formula, symmetry, theory, result
C9H15NO7S, No. 1, r2SCAN + spin-orbit coupling, valence spin splitting 0.00 meV; conduction spin splitting 1 meV
BaLaSb2S6, No. 14, r2SCAN + spin-orbit coupling, valence spin splitting 0.00 meV; valence spin splitting coefficient α 0.00 eV Å; conduction spin splitting 0.00 meV; conduction spin splitting coefficient α 0.00 eV Å